Calculated properties

formula; symmetry; case; functional; remark; result
GeTa2O6; Cc; paired Ge-on-Ta and Ta-on-Ge antisites, charge: 0; DFT (r2SCAN); -; antisite pair formation energy (nearby sites) 3.84 eV
LiAsF6 (lithium hexafluoroarsenate); R-3; lithium vacancy (VLi); r2SCAN with HSE06 band edges; further charges may be stable; emission FWHM at room temperature for electron capture in charge state 0 0.95 eV
Al7InN8; Cm; antisite nitrogen on the indium sublattice (NIn); r2SCAN with HSE06 band edges; -; "N_unpaired (q = +2) 0.00; N_unpaired (q = +1) 1; N_unpaired (q = 0) 0.00; N_unpaired (q = -1) 1; N_unpaired (q = -2) 0.00"
Ba2GeS4 (101) surface; Pnma; terminated by 2 S over Ba, S and Ge, from the bulk band edges; hybrid DFT (HSE06); -; valence band maximum below the vacuum level 5.5 eV
TaxMn1−xB2 (x = 0.5); P6/mmm; random-alloy phase; DFT (r2SCAN); -; "mean first-shell distance R for Ta–B pairs 2.42 angstrom; mean first-shell distance R for Mn–B pairs 2.39 angstrom"
Nb2Se9; P-1; interstitial hydrogen (H_i); hybrid DFT (HSE06); -; "transition level ε(0/1−) measured from the VBM 0.56 eV; transition level ε(0/1−) measured down from the CBM 0.92 eV"
Zn2LaBaGe2 (10-11) surface; P-3m1; terminated by La over Zn and, on the other side, terminated by Zn over Ge; DFT (r2SCAN); -; "averaged surface energy E_surf 0.95 J m-2; average tensile surface stress (τ_11 + τ_22)/2 0.5 N/m"
BiSiTe3 (01-15) surface; R-3; terminated by Te over Te, Bi, Si and Te; r2SCAN+rVV10; -; computed E_g(surface) 1.02 eV